Task: estimate the a test of r2SCAN+U's magnetic order (no splitting calculated) result for NbVF6 (#2).
Answer: mean altermagnetic splitting in HSE06 0.000 eV

Q: What does a study of an altermagnet's splitting in HSE06 (with r2SCAN+U's k-mesh correction) give for RbFeF4 (C2/c)?
A: The mean altermagnetic splitting in HSE06 is 0.007 eV.

Q: What does a study of an altermagnet's splitting in HSE06 (with r2SCAN+rVV10's k-mesh correction) give for VTcI6 (#84)?
A: The mean altermagnetic splitting in HSE06 is 0.142 eV.

Q: What does a study of an altermagnet's splitting in HSE06 (with r2SCAN+U's k-mesh correction) give for NiCoF4 (#109) (remark: from a coarse k-mesh)?
A: The mean altermagnetic splitting in HSE06 is 0.027 eV.

Task: estimate the a test of r2SCAN's magnetic order (no splitting calculated) result for AgMnF4 (#14).
Answer: mean altermagnetic splitting in HSE06 0.000 eV

Q: What does a study of an altermagnet's splitting in HSE06 (with r2SCAN's k-mesh correction) give for Cu2O(SO4) (#70)?
A: The mean altermagnetic splitting in HSE06 is 0.078 eV.

Task: estimate the a study of an altermagnet's splitting in HSE06 (with r2SCAN+rVV10's k-mesh correction) result for OsF5 (C2221).
Answer: mean altermagnetic splitting in HSE06 0.014 eV

Task: estimate the a test of r2SCAN+U's magnetic order (no splitting calculated) result for LiNiO2 (P21/c).
Answer: mean altermagnetic splitting in HSE06 0.000 eV

Q: What does a study of an altermagnet's splitting in HSE06 (with r2SCAN's k-mesh correction) give for Ba3LaCu3NiO8 (#15) (remark: from a coarse k-mesh)?
A: The mean altermagnetic splitting in HSE06 is 0.031 eV.

Q: What does a test of r2SCAN's magnetic order (no splitting calculated) give for Cu3TiO4 (#58)?
A: The mean altermagnetic splitting in HSE06 is 0.000 eV.

Q: What does a study of an altermagnet's splitting in HSE06 (with r2SCAN+U's k-mesh correction) give for kotoite-type Mn3(BO3)2 (remark: from a coarse k-mesh)?
A: The mean altermagnetic splitting in HSE06 is 0.038 eV.

Q: What does a study of an altermagnet's splitting in HSE06 (with r2SCAN+U's k-mesh correction) give for NaVO2 (#62) (remark: from a coarse k-mesh)?
A: The mean altermagnetic splitting in HSE06 is 0.002 eV.

Q: What does a study of an altermagnet's splitting in HSE06 (with r2SCAN+U's k-mesh correction) give for Ca3Mn2O7 (Cmc21) (remark: from a coarse k-mesh)?
A: The mean altermagnetic splitting in HSE06 is 0.017 eV.

Task: estimate the a test of r2SCAN's magnetic order (no splitting calculated) result for BaCu2(BO3)2 (#140).
Answer: mean altermagnetic splitting in HSE06 0.000 eV